First-principles data

Crystal	Space group	System	Theory	Specific surface energy [J/m²]
Mo$_2$C	R$\bar{3}$m, #166	(11$\bar{2}$0) face, 8.9 Å thick film	r²SCAN	3.34
Fe$_2$Pt$_2$Ni$_5$	C2/m, #12	(001) face, 18.7 Å thick film	r²SCAN	1.71